Simulation summary

Within optB88-vdW//rev-vdW-DF2, scission of Rh(CH2CHCH2)* into Rh(CH2CCH2)* and H* on Si-terminated MnP-type RhSi(011) (cell axes ordered b < a < c) (remark: this method puts whole depositions too far uphill) is found to have a reaction energy (each species adsorbed separately) of 0.66 eV. Within r2SCAN, an extra O atom at an interstitial site in a stack of amorphous HfO2 between TaN(001) electrodes (separation of 2.1 Å from the electrode's top atomic plane facing interface 1, areal concentration 8.0×10¹³ cm⁻²) (remark: one site in one model) is found to have a number of Bader electrons that the electrode gains from the defect of -0.62, a length of the O atom's shortest bond, to Hf of 2.06 Å and a Bader charge of the O atom of -1.35 e. Within rev-vdW-DF2 with HSE06 band edges, Hf incorporated on the Mo sublattice in molybdenite (MoS2) (space group P63/mmc, no. 194) (using elemental reference phases for the atomic chemical potentials) (remark: not checked against measurements) is found to have a formation energy with Fermi level in mid gap of -1.00 eV and a most stable charge with Fermi level in mid gap of -2 e. the reaction BH3* + Br* → BH2* + HBr* on Mo(110) was studied in r2SCAN+rVV10//rev-vdW-DF2 (remark: not checked against measurements), where its reaction energy (each species adsorbed separately) equals 2.49 eV. Within RPBE on rescaled rev-vdW-DF2 geometries, a single Sb dopant replacing a host atom 4.6 Å under the Pt(111) surface (remark: the same calculation in rev-vdW-DF2 missed its lab check on pure metals) is found to have a substitution energy (Sb taken from gaseous SbH3 minus 3/2 H2, Pt returned to solid Pt) of -1.64 eV. The reaction O-[C4H12NSi]* + MoCl5 → O-MoCl4* + [C4H12NSi]Cl at a full inhibitor layer of bis(dimethylamino)dimethylsilane (bound by SiMe2(NMe2)2 + H* → SiC4H12N* + C2H7N; 1.8 per nm²) on amorphous Al2O3 with 7.2 OH per nm² (1.11 nm² cell, gas at 10 Pa) was studied in transition-state theory on optB88-vdW//r2SCAN+rVV10 (remark: not checked against measurements; an unconfirmed saddle; one patch of a glass that a learned potential made; other bonds change too; the slab has a lower form; with estimated vibrations), where its log10 of the net rate per site in s⁻¹, ignoring competing reactions (250 °C) equals -5.9, its log10 of the net rate per site in s⁻¹, ignoring competing reactions (400 °C) equals -5.1 and its log10 of the net rate per site in s⁻¹, ignoring competing reactions (550 °C) equals -4.6. the WFCl2 + Cl⁻ channel of DEA to gaseous WFCl3 was studied in ωB97M-V//ωB97X-D3(BJ) (remark: not checked against measurements), where its thermochemical threshold energy at 0 K equals 0.20 eV. Within optB88-vdW on rev-vdW-DF2 geometries, an ordered monolayer of the phosphonic acid C10H6F17O3P (R-PO(OH)2 → RPO3* + H2, R = 1H,1H,2H,2H-perfluorodecyl) on pristine Cu(100) (packing density 2.63 molecules/nm², 1 per supercell) (remark: this kind of calculation missed its lab check; such changes were mostly too negative; noisy by about 0.05 eV) is found to have a change in work function on coating of 1.63 eV. Within r2SCAN-D4//ωB97X-D3(BJ), the gas-phase abstraction Ir(EtCp)(chd) + OH → Ir(cyclo[C(CHCH3)CHCHCHCH])(chd) + H2O (chd: 1,3-cyclohexadiene) (remark: the same calculation in ωB97M-V missed its lab check on transition metals' reaction enthalpies) is found to have a reaction enthalpy at 298 K of -129.1 kJ/mol. P incorporated on the Si sublattice neighboring the C self-interstitial in 4H-SiC (4H polytype, charge +1, spin 1, on the hexagonal site of Si, about Cs symmetry, nucleus: Si with 4 C at 1.79 to 1.88 Å, 1.79 Å from the atom with the most spin, mean of 2 alike) was studied in DD-PBE0 on HSE06 geometries (remark: the isotropic part lacks core polarization), where its isotropic ²⁹Si hyperfine coupling a equals -32.1 MHz and its axial ²⁹Si hyperfine coupling b (A∥ = a + 2b) equals -4.41 MHz. Within r2SCAN+rVV10, the reaction [C4H9S]* + Hf(NMe2)4 → NMe2* + [C4H9S]Hf(NMe2)3 (Hf(NMe2)4 = tetrakis(dimethylamido)hafnium) at a full inhibitor layer of butanethiol (bound by BuSH + OH* → C4H9S* + H2O; 3.1 per nm²) on amorphous Ta2O5 with 4.7 OH/nm² (A = 1.27 nm² per cell) (remark: not checked against measurements; one patch of a glass that a learned potential made; the slab has a lower form) is found to have a reaction energy (from the separated reactants to the separated products) of -0.12 eV. the symmetric tilt grain boundary in hcp Os with tilt axis [1-210] and grain boundary plane (20-25) was studied in PBEsol with spin–orbit coupling + Landauer transport (remark: the same calculation in r2SCAN missed its lab check; a lower structure may exist; may depend on the cell's size), where its specific resistance equals 0.852 fΩ m², its mean electron reflection probability equals 54.8 % and its Landauer conductance per area equals 0.6432 ×10¹⁵ S/m². Within HSE06, Sn interstitial inside the layer of free-standing monolayer 1T-SnSe2 (remark: the same atoms are lower as another defect; such sites, shapes and spins missed their lab check) is found to have a net spin moment (charge +2) of 0.0 μB and a net spin moment (charge 0) of 0.0 μB. a Si dangling bond with three O back bonds near the interface of SiO2 on 4H-SiC{0001} polar faces (4.6 Å into the amorphous SiO2 from interface 1, the Si face, (0001), of 4H-SiC against SiO2, total charge 0, reaction: Si-H + NH3 → Si-NH2 + H2) was studied in r2SCAN+rVV10 (remark: one path at one site in one model; an end point may not be fully relaxed; the path dips below its start; not checked against measurements), where its forward barrier equals 1.85 eV and its reaction energy (final less initial state) equals -0.50 eV. Within r2SCAN, an O atom (bonded to 3 Ga; 3.58 Å from the defect) at an O vacancy (charge +2; the missing O was bonded to 3 Ga; nearest metals Ga at 1.7 Å, Ga at 2.0 Å, Ga at 2.0 Å, Ga at 3.0 Å and Ga at 3.5 Å) in a-Ga2O3 (remark: such values missed their lab check; a learned potential made the glass; includes a lasting rearrangement of the glass) is found to have a quadrupole coupling C_Q of ¹⁷O of 4.38 MHz and a field-gradient asymmetry η of 0.27. Within scalar-relativistic r2SCAN, an isolated neutral F–S atom pair (lowest-lying electronic state obtained) is found to have a highest occupied orbital energy (0.35 Å apart) of -4.19 eV, a highest occupied orbital energy (0.4 Å apart) of -4.12 eV, a highest occupied orbital energy (0.45 Å apart) of -4.09 eV, a highest occupied orbital energy (0.5 Å apart) of -4.35 eV, a highest occupied orbital energy (0.6 Å apart) of -4.83 eV and a highest occupied orbital energy (0.7 Å apart) of -3.75 eV. Interstitial As in α-Si3N4 (space group P31c) was studied in DD-RSH-CAM (remark: a lower state may be missing; a charge may not be stable; an unsure finite-size correction; the carriers may be the host's own; this method missed its lab check), where its transition level above valence band (-3/-5) equals 7.14 eV and its transition level below conduction band (-3/-5) equals 0.11 eV. Within r2SCAN+rVV10, w-GaN with 18.8% Zr and 6.25% compensating vacancies on the cation sublattice (zero pressure, one Ga36Zr9N48 SQS) is found to have a mean Born effective charge of Ga (perpendicular to c) of 2.72 e, a mean Born effective charge of Ga (along c) of 2.80 e, a mean Born effective charge of Zr (perpendicular to c) of 3.91 e, a mean Born effective charge of Zr (along c) of 4.62 e, a mean Born effective charge of N (perpendicular to c) of -2.77 e and a mean Born effective charge of N (along c) of -2.96 e. B-doped layered hexagonal AlN (8.33% of cation sites, layers held flat) (pinned to the wurtzite polymorph's (0001) surface mesh, biaxial in-plane strain of +2%, cation disorder from a single Al44B4N48 SQS) was studied in r2SCAN+rVV10 (remark: the same calculation in HSE06 missed its lab check), where its theoretical band gap (counting any defect levels) equals 3.9 eV. The reaction O-H* + InCp → O-In* + CpH (first ligand exchange) on hydroxylated bixbyite In2O3(111), with 3.4 bridging OH per nm² (1.78 nm² cell) was studied in r2SCAN+rVV10, where its zero-point correction to the activation barrier (from the adsorbed state) equals -0.14 eV, its zero-point correction to the transition-state energy (relative to the separated reactants) equals -0.11 eV, its zero-point correction to the adsorption energy before reaction equals 0.02 eV and its zero-point correction to the reaction energy (from the separated reactants to the separated products) equals -0.01 eV. Within PBEsol on r2SCAN geometries, W in solid solution in Mo2C (space group Pbcn, no. 60) (chemical potentials bounded by the elemental phases or spontaneous vacancy formation, competing compounds not considered) (remark: the same calculation in r2SCAN missed its lab check) is found to have an equilibrium activation energy of diffusion by Mo vacancies, from its most stable site (Mo-rich) of 5.70 eV and an equilibrium activation energy of diffusion by Mo vacancies, from its most stable site (C-rich) of 5.40 eV. The reaction O-H* + Si(nPr)Cl3 → O-SiCl3* + C3H8 (first ligand exchange) on amorphous SiO2 with 4.1 OH/nm² (A = 1.45 nm² per surface cell) was studied in r2SCAN+rVV10 (remark: one patch of a glass that a learned potential made), where its zero-point correction to the activation barrier (from the adsorbed state) equals -0.10 eV, its zero-point correction to the transition-state energy (relative to the separated reactants) equals -0.08 eV, its zero-point correction to the adsorption energy before reaction equals 0.03 eV and its zero-point correction to the reaction energy (from the separated reactants to the separated products) equals 0.01 eV. Within optB88-vdW//rev-vdW-DF2, V5P3 (space group P63/mcm, no. 193) (remark: not checked against measurements) is found to have a harmonic free energy of formation at 200 °C (from solid V and black phosphorus) of -0.707 eV/atom, a harmonic free energy of formation at 300 °C (from solid V and black phosphorus) of -0.700 eV/atom and a harmonic free energy of formation at 400 °C (from solid V and black phosphorus) of -0.693 eV/atom. a tetragonal BaTiO3(001) film (space group P4mm) between two short-circuited SrO-terminated SrRuO3(001) electrodes (17 cation planes thick, ending in TiO2, cubic perovskite SrRuO3 strained to fit the film, abrupt single-domain model, with Hf in place of all the outermost cations at its top interface, polarized toward the top interface) was studied in TASK on r2SCAN+rVV10 geometries (remark: the same calculation in HSE06 missed its lab check), where its electron barrier (interface that the polarization points away from) equals 1.36 eV, its electron barrier (interface that the polarization points toward) equals 0.55 eV, its hole barrier (interface that the polarization points away from) equals 1.25 eV and its hole barrier (interface that the polarization points toward) equals 2.06 eV. F incorporated on the O sublattice neighboring interstitial F in InGaZnO4 (space group P2/m, no. 10) (ordered-cation model, ground-state structure for each q) was studied in HSE06 (remark: the supercell may bias an open shell's anisotropy; its two charges lie on unlike sites or axes; not checked against measurements), where its transition level above the valence band top at a hydrostatic volume change of -1.5% (+1/0) equals 0.476 eV, its transition level above the valence band top at a hydrostatic volume change of +1.5% (+1/0) equals 0.551 eV, its transition level above the valence band top at -2% biaxial strain in the (001) plane (+1/0) equals 0.640 eV, its transition level above the valence band top at +2% biaxial strain in the (001) plane (+1/0) equals 0.392 eV, its transition level above the valence band top at -1% strain under uniaxial stress along [100] (+1/0) equals 0.531 eV and its transition level above the valence band top at +1% strain under uniaxial stress along [100] (+1/0) equals 0.498 eV. splitting of chemisorbed Al(C2H5)2I into adsorbed Al(C2H5)2 and an iodine adatom on Al-terminated Al3Ta(110) was studied in optB88-vdW//rev-vdW-DF2 (remark: the same calculation in rev-vdW-DF2 missed its lab check), where its activation barrier from the adsorbed reactant equals 0.28 eV and its energy of the transition state relative to the gas-phase reactant equals -1.49 eV. Within optB88-vdW//rev-vdW-DF2, SiF* on Ir(111) (in-plane cell area 1.03 nm²) (remark: at best metastable in rev-vdW-DF2; lies above a mixture of thinner and denser layers in rev-vdW-DF2) is found to have a mean formation energy per adsorbate (13.6 per nm², against HF(g), SiH4(g) and H2(g)) of -1.88 eV. Within r2SCAN + T-matrix and Boltzmann transport, Ga incorporated on the Al sublattice in wurtzite AlN (charge state 0, defect concentration 1×10²⁰ cm⁻³, orientational average) (remark: this method missed its lab check) is found to have a lattice thermal conductivity at 300 K (with only the defect's mass change) of 193 W/(m K) and a lattice thermal conductivity at 300 K (with only the defect's force-constant change) of 329 W/(m K). Al incorporated on the Ge sublattice in argutite (GeO2) (direction-averaged, q = -1, n_def = 1e20 cm⁻³, carrier-phonon scattering not included) was studied in HSE06 (partly with r2SCAN force constants) + T-matrix and Boltzmann transport (remark: the same calculation in r2SCAN missed its lab check on dopants that give free carriers; the defect's scattering is probably a little low), where its lattice thermal conductivity at 300 K (with only the defect's force-constant change) equals 50.6 W/(m K). The perfect dislocation of pure screw character in GaSb (space group F-43m, no. 216) (Burgers vector b = 1/2⟨110⟩, ξ = ⟨110⟩, lowest-energy core configuration among those tried, dipole supercell, d_core–core = 21 Å) was studied in HSE06 on r2SCAN geometries (remark: this method missed its lab check), where its highest filled level above the bulk valence band (with a bulk gap of 0.78 eV) equals 0.11 eV and its lowest empty level above the bulk valence band (with a bulk gap of 0.78 eV) equals 0.64 eV. An O atom (bonded to 3 In and 1 Zn; 3.30 Å from the defect) at an O vacancy (charge +2; the missing O was bonded to 2 In, 1 Ga and 1 Zn; nearest metals Zn at 2.2 Å, Ga at 2.4 Å, In at 2.4 Å, In at 2.6 Å and Zn at 3.5 Å) in amorphous indium gallium zinc oxide with an atomic ratio of In:Ga:Zn = 2:1:1 was studied in HSE06 on r2SCAN geometries (remark: such values missed their lab check; a learned potential made the glass), where its quadrupole coupling C_Q of ¹⁷O equals -2.41 MHz. An O atom (bonded to 1 In and 3 Zn at 1.97 to 2.07 Å) in amorphous In-Zn-O with In:Zn = 1:3 (non-defective cell, melt-quench realization 2) was studied in HSE06 on r2SCAN geometries (remark: such values missed their lab check; a learned potential made the glass), where its quadrupole coupling C_Q of ¹⁷O equals -2.86 MHz.